[DFT (r2SCAN)] O atom occupying a grain-boundary interstice in hcp Ru, asymmetric 64° boundary, (8 -9 1 12)/(3 2 -5 -18), site ranked 3 of 159 by stability with a machine-learned interatomic potential (1 = most stable), 0.8 solute atoms/nm² (remark: not checked against measurements): segregation energy vs. lowest-energy bulk site in Ru (E_seg < 0: bound) = -2.48 eV